Computed values

Compound, Symmetry, Theory, Remark, Formation energy [eV atom⁻¹]
Ta2CaSrO6, "I-42m, tetragonal", r2SCAN, doubtful: it includes the strain energy of another functional's geometry, -3.11